Simulation summary

r2SCAN+rVV10 run on antipolar orthorhombic (Pbca) ZrO2 doped with 12.5 cat.% Ce, clamped to the polar phase's (001) plane at 0% biaxial strain, in its own lowest orientation, one quasi-random Zr28Ce4O64 cell finished: effective coordination number of Ce = 6.8, mean bond length of Ce = 2.269 Å, effective coordination number of Zr = 6.8, mean bond length of Zr = 2.154 Å, effective coordination number of O = 3.4, mean bond length of O = 2.162 Å
r2SCAN+rVV10 run on Hf0.5Zr0.5O2:Ho (Pca2₁, 12.5% cation-site substitution, 3.12% of O sites vacant for charge balance), stress-free, one quasi-random Hf14Zr14Ho4O62 cell, single domain, axis 1 the long one and 3 along the polarization as counted from fluorite (remark: not checked against measurements; functionals disagree widely) finished: piezoelectric constant e33 = -0.74 C/m²
r²SCAN run on a Si dangling bond (backed by two O and one Si) near the interface of SiO2 on Si(110), 1.4 Å into the amorphous SiO2 from interface 1, total charge 0, reaction: among the atoms of Si• + H2S, a step that breaks S-H and forms Si-H (remark: one path at one site in one model; a more direct path may be much lower; not checked against measurements) finished: energy of the transition state relative to the neutral dangling bond alone and H2S in the gas = 0.74 eV
HSE06 run on alpha-germanium, complex of As at a substitutional site and Al at a substitutional site (AsGe–AlGe), at the measured lattice, charge 0, C3v symmetry, local vibrational mode: the 2nd highest of 2, mainly a stretch of As-Al finished: harmonic wavenumber (64-site cell, one k-point) = 349 cm-1
HSE06 run on HfZrO4 (Pc), La on Hf's site next to La on Zr's site, an ordered alloy, in its lowest form at each charge (remark: the pair may not be bound; not checked against measurements) finished: change in formation energy at a hydrostatic volume change of -1.5% (charge -2, Fermi level at the valence band top) = 608 meV, change in formation energy at a hydrostatic volume change of +1.5% (charge -2, Fermi level at the valence band top) = -577 meV, change in formation energy at -2% biaxial strain in the (001) plane (charge -2, Fermi level at the valence band top) = 970 meV, change in formation energy at +2% biaxial strain in the (001) plane (charge -2, Fermi level at the valence band top) = -943 meV, change in formation energy at -1% strain under uniaxial stress along [100] (charge -2, Fermi level at the valence band top) = 112 meV, change in formation energy at +1% strain under uniaxial stress along [100] (charge -2, Fermi level at the valence band top) = -109 meV
PBE0-D3(BJ)//ωB97X-D3(BJ) run on oxidative addition reaction Mo(CH2CHCHCH2)2 + H2O → MoH(CH2CHCHCH2)2(OH) in the gas phase (remark: the same calculation in ωB97M-V missed its lab check on activation energies) finished: activation enthalpy at 298 K (from separated reactants, singlet path) = 62.8 kJ/mol
r²SCAN run on tetragonal zirconium(IV) oxide (P42/nmc), (101) face, tetragonal structure, 17.8 Å slab, cut between atomic planes 1.17 Å apart, with O outermost on both sides, reconstructed in a cell of 3.60 × 12.70 Å, for the Zr atom 1.01 Å below the outermost atom finished: Bader charge = 2.66 e, shortest Zr-O distance = 1.992 Å
HSE06 on r2SCAN geometries run on a-InGaO (In:Ga = 1:5), Ga atom (bonded to 5 O at 1.82 to 2.34 Å), defect-free, quenched sample 4 (remark: such values missed their lab check; a learned potential made the glass; the sign means little, as η is near 1) finished: quadrupole coupling C_Q of ⁷¹Ga = 29.3 MHz
harmonic transition-state theory on rev-vdW-DF2 run on reaction AlH(CH3)2* → AlH(CH3)* + CH3* on Al-terminated γ-TiAl(110) precovered with 17.5 Al per nm², 1.37 nm² cell (remark: this method missed its lab check on clean surfaces' barriers; the barrier may be far too high, as the top wasn't joined to the reactant; no saddle, as the path falls straight to the products) finished: log10 of the backward rate constant in s⁻¹ (300 °C, per site at unit coverages) = 8.7, log10 of the reaction probability per collision from the gas (300 °C) = 0.0
r2SCAN+rVV10 run on bare GaSb(110) slab, etch step *Ga + *SbH2 + HBr(g) → *Ga-Br + SbH3(g) (HBr turning SbH2 into SbH3; once the site has reacted with 2 HBr), 1.58 nm² cell finished: length of the new Ga-Br bond in the product = 2.30 Å
HSE06 band edges on the r2SCAN+rVV10 line-up run on short-circuited RuAl(110)/Hf0.5Zr0.5O2(001)/RuAl(110) capacitor with a ferroelectric Pca2_1 film, 8 cation planes thick, ordered alloy, CsCl-type RuAl strained to fit the film, abrupt single-domain model, polarization counted from cubic fluorite, with 1/2 H added for each outermost cation at its top interface, polarized away from the top interface (remark: this method missed its lab check) finished: electron barrier (interface that the polarization points away from) = 1.90 eV, electron barrier (interface that the polarization points toward) = 2.12 eV, hole barrier (interface that the polarization points away from) = 3.87 eV, hole barrier (interface that the polarization points toward) = 3.65 eV
RPBE//rev-vdW-DF2 run on reaction Ru(EtCp)2* → Ru(EtCp)* + (EtCp)* on Al-terminated RuAl(100) precovered with 14.9 Al per nm², 1.61 nm² cell (remark: the barrier may be too high, as the path starts above the reactants' lowest state; the layer is metastable; the path may rise further; only an estimate, as no saddle converged) finished: energy of the transition state relative to the gas-phase reactant = 2.92 eV
r2SCAN ΔSCF run on amorphous In-Ga-Zn-O (In:Ga:Zn = 5:1:6), In atom (with a share of the trapped electrons; neighbours O at 2.10, 2.29 and 2.31 Å; nearest metal In at 3.26 Å; 1.68 Å from the defect) at an O vacancy with one H 3.2 Å away (charge -1; as H on metal; the missing O was bonded to 1 In, 1 Ga and 1 Zn; the metals nearest to the vacant site are In at 1.7 Å, In at 2.0 Å, In at 2.3 Å, Zn at 2.3 Å and Zn at 3.7 Å) (remark: not checked against measurements; a learned potential made the glass; the structure isn't a minimum in HSE06; metals trap two of the electrons, and in HSE06 such forms are almost never as stable as charge +1; without the cell's charged background, about 0.2 eV higher per unit of positive charge) finished: core-level In 3d binding-energy shift (relative to its element's mean in the defect-free film) = -0.31 eV
r²SCAN run on α-aluminum(III) oxide (R-3c), complex of a H interstitial defect and Ga incorporated on the Al sublattice (H_i–Ga_Al), net spin 1 μB at charge 0 and 0 μB at charge -1 (remark: one charge is never the lowest (negative U); such values missed their lab check) finished: relaxation energy (charge 0, from the geometry of charge -1) = 2.00 eV, Huang Rhys factor (charge 0, from the geometry of charge -1) = 42, effective phonon energy (charge 0, along the 0/-1 configuration coordinate) = 41 meV, relaxation energy (charge -1, from the geometry of charge 0) = 2.22 eV, Huang Rhys factor (charge -1, from the geometry of charge 0) = 44, effective phonon energy (charge -1, along the 0/-1 configuration coordinate) = 45 meV
r2SCAN on r2SCAN+rVV10 geometries run on fluorinated m-HfO2(-111) slab with 18.3 F atoms per nm² of surface, surface Hf atom (bonded to 4 F and 4 O; 2.3 Å below the adsorbate-free surface's top heavy atom) beside intact adsorbed N2H4, coverage 0.76 per nm² (remark: the surface is metastable, as it has a lower form; a bond of the surface opens) finished: Bader charge of Hf (ground state) = 2.73 e, Bader charge of Hf (with the core hole, counting its charge) = 2.91 e
collision-limit rate theory on ωB97M-V//ωB97X-D3(BJ) run on the gas-phase ligand exchange Ni(CH2CHCH2)Cp + Ga(CH3)3 → Ni(CH3)Cp + Ga(CH2CHCH2)(CH3)2 (remark: not checked against measurements; no saddle was found, and the real rate may be far lower; part of the path wasn't followed, so the barrier may be higher; one step's saddle wasn't found in DFT; needs a change of spin, so may be far slower) finished: log10 of an upper bound on the reaction probability per collision (100 °C, singlet path, high-pressure limit) = -12.1, log10 of an upper bound on the reaction probability per collision (200 °C, singlet path, high-pressure limit) = -9.0, log10 of an upper bound on the reaction probability per collision (300 °C, singlet path, high-pressure limit) = -7.0, log10 of an upper bound on the reaction probability per collision (400 °C, singlet path, high-pressure limit) = -5.6
rev-vdW-DF2//r2SCAN+rVV10 run on 4H-SiC(11-20) with 1.9 H per nm² adsorbed onto the initially bare surface, removal of one surface atom as SiH(g), 1.07 nm² cell (remark: not checked against measurements; an upper bound) finished: removal energy (at the easiest site found, with any ligands taken from the surface) = 8.83 eV
HSE06 on r2SCAN geometries run on amorphous In-Ga-Zn-O (In:Ga:Zn = 2:3:1), Ga atom (with a share of the trapped electrons; neighbours O at 1.87, 1.89 and 1.93 Å; nearest metal In at 2.69 Å; 1.6 Å from the defect) at an O vacancy (charge 0; the missing O was bonded to 1 In and 2 Ga; nearest metals Ga at 1.6 Å, In at 1.7 Å, Ga at 2.8 Å, Ga at 3.2 Å and Ga at 3.6 Å) (remark: such values missed their lab check; a learned potential made the glass; includes a lasting rearrangement of the glass) finished: quadrupole coupling C_Q of ⁷¹Ga = -13.6 MHz, field-gradient asymmetry η = 0.43
HSE06 run on wurtzite gallium mononitride (P63mc), complex of Cd incorporated on the Ga sublattice and Ca incorporated on the Ga sublattice (CdGa–CaGa), charge +1, spin 3/2, about C1 symmetry, nucleus: Ga with 4 N at 1.91 to 1.94 Å, 5.45 Å from the atom with the most spin (remark: a state with opposed spins is lower; the ground state is unsure; the isotropic part lacks core polarization) finished: principal ⁶⁹Ga hyperfine value (smallest in size) = -31.0 MHz, principal ⁶⁹Ga hyperfine value (middle in size) = -31.6 MHz, principal ⁶⁹Ga hyperfine value (largest in size) = -32.5 MHz
binary-encounter-Bethe (BEB) theory on G0W0 levels//ωB97X-D3(BJ) run on gaseous GaMeBr, name: bromo(methyl)gallium (remark: not checked against measurements) finished: total electron-impact ionization cross section at 10 eV = 0.248 Å², total electron-impact ionization cross section at 12 eV = 1.04 Å², total electron-impact ionization cross section at 15 eV = 2.64 Å², total electron-impact ionization cross section at 20 eV = 5.35 Å², total electron-impact ionization cross section at 30 eV = 8.56 Å², total electron-impact ionization cross section at 50 eV = 10.8 Å²
HSE06 run on tetragonal germanium(IV) oxide, complex of Si incorporated on the Ge sublattice and Ga incorporated on the Ge sublattice (SiGe–GaGe), charge 0, spin 1/2, about Cs symmetry, nucleus: O with 3 Ge at 1.86 to 1.92 Å, 2.6 Å from the atom with the most spin, mean of 2 alike finished: principal ¹⁷O hyperfine value (smallest in size) = 2.18 MHz, principal ¹⁷O hyperfine value (middle in size) = 2.53 MHz, principal ¹⁷O hyperfine value (largest in size) = -10.7 MHz, core-polarization part of the isotropic ¹⁷O hyperfine coupling = 3.25 MHz
r2SCAN+rVV10 run on bare Ru(0001) surface, band of the umbrella of CH3 bonded to Si (2 modes per cell) at the reacting site after the step SiMe3* → SiMe2* + Me* (earlier: SiMe3(NMe2) dissociates at its bond to NMe2), 1.0 nm² cell (remark: such values missed their lab check in r2SCAN+rVV10; the product may have lower forms) finished: harmonic wavenumber (intensity-weighted mean) = 1244 cm-1, harmonic wavenumber with D in place of H = 964 cm-1
HSE06 ΔSCF on r2SCAN geometries run on a-InZnO (In:Zn = 2:1), Zn atom (neighbours O at 1.99, 2.06, 2.08, 2.10 and 2.27 Å; nearest metal In at 2.82 Å), defect-free, quenched sample 4 (remark: not checked against measurements; a learned potential made the glass) finished: core-level Zn 2p binding-energy shift (relative to its element's mean in the defect-free film) = -0.11 eV
r2SCAN+rVV10 run on tetragonal ordered Mg0.5Zn0.5Se (P-4m2), N interstitial defect (N_i), an ordered alloy finished: Bader charge of the N atom (defect charge +1) = -1.27 e, Bader charge of the N atom (defect charge 0) = -1.29 e, Bader charge of the N atom (defect charge -1) = -1.56 e
r²SCAN run on orthorhombic zirconium disilicide (Cmcm), freestanding 1.91 nm (110) film, 32 atomic layers, both faces Si-terminated and cut 0.37 Å above the next Si layer, 300 K, current along [001], by projection on atomic spheres finished: share of the ballistic conductance (layer 7 from the top, Si) = 1.3 %, share of the ballistic conductance (layer 8 from the top, Si) = 1.0 %, share of the ballistic conductance (layer 9 from the top, Si) = 1.7 %, share of the ballistic conductance (layer 10 from the top, Zr) = 4.6 %, share of the ballistic conductance (layer 11 from the top, Zr) = 4.4 %, share of the ballistic conductance (layer 12 from the top, Si) = 0.9 %
harmonic transition-state theory on rev-vdW-DF2 run on SiClI2* → SiI2* + Cl* on C49 TiSi2(021) (Si-terminated, a < c < b setting) (remark: this method missed its lab check on barriers; an adsorbate has partly split; the surface itself rearranges) finished: log10 of the backward rate constant in s⁻¹ (300 °C, per site at unit coverages) = 4.4
RPBE + harmonic transition-state theory on rescaled r2SCAN geometries and vibrations run on tetragonal tungsten silicide (I4/mmm), P diffusing interstitially, on the way P takes a site of Si and pushes that atom out, in the fastest direction, along [001], under 1 bar of P2, as if the solution stayed dilute and no compound formed (remark: not checked against measurements; reaching this path from the most stable site may cost more) finished: log10 of the permeability in atoms/(m s) (100 °C) = -70.8, log10 of the permeability in atoms/(m s) (400 °C) = -31.1, log10 of the permeability in atoms/(m s) (800 °C) = -12.6
G0W0 from r2SCAN + r2SCAN relaxation energies run on ZrSiO4 (I41/amd), interstitial Ta (remark: a lower state may be missing; spin-orbit coupling matters here, and is left out; less sure for a partly filled d or f shell; the host's gap may be too narrow; not converged with the cell's size; not checked against measurements) finished: transition level above valence band (+2/+1) = 4.73 eV, transition level above valence band (+1/0) = 5.30 eV
PBEsol ΔSCF on r2SCAN+rVV10 geometries run on clean (0001) surface of β-Si3N4, surface Si atom (bonded to 3 N, and to F of the adsorbate; 0.2 Å below the adsorbate-free surface's top heavy atom; one of 3 alike) beside reacted NF3 (split into N (on N) and 3 × F (on Si)), coverage 0.67 per nm² (remark: its lab check passed, but had no case like this; the surface is metastable, as it has a lower form; other products may be lower) finished: core-level Si 2p3/2 binding energy (from the vacuum level of the adsorbate-free surface, calibrated to one measured line) = 107.23 eV, core-level Si 2p3/2 binding-energy shift (relative to the substrate's own line) = 0.51 eV
PW6B95-D3(BJ)//ωB97X-D3(BJ) run on intermediate of the gas-phase ligand exchange Mo((CH3)3CN)2Cl2 + AlH3 → MoH((CH3)3CN)2Cl + AlH2Cl, singlet, with both the old and the new bonds (remark: not checked against measurements) finished: enthalpy at 298 K relative to the separated reactants = -128.3 kJ/mol
PBEsol on r2SCAN+rVV10 geometries run on shorted capacitor of wurtzite Al0.67Sc0.33N (0001) on Pt(111) and under W(110), 8 cation planes thick, ordered alloy with zigzag chains of the rarer cation, fcc Pt and bcc W strained to fit the film, abrupt single-domain model, at the top electrode (remark: the same calculation in r2SCAN+rVV10 missed its lab check; an electrode reconstructed; includes any change in the interface's bonding) finished: change in the electron barrier on polarization switching (pointing away from the electrode minus toward it) = -0.37 eV
ωB97M-V with measured sublimation enthalpies and rev-vdW-DF2's formation energy of the solid run on the reaction Ni(EtCp)2(g) + 3 AlH3(N(CH3)3)(g) → NiAl3(s) + 2 EtCpH(g) + 3 N(CH3)3(g) + 7/2 H2(g), EtCpH: 1-ethylcyclopentadiene (remark: this method missed its lab check) finished: reaction enthalpy at 298 K = -1.91 eV